formula & method & remark & molar enthalpy of reaction at 298 K [kJ/mol] & reaction entropy at 298 K and 1 bar [J/(mol K)] \\
\hline
gas-phase reaction CH3CH2CH3 → CH3CHCH3 + H & PBE0-D3(BJ) & not checked against measurements & 391.8 & 133 \\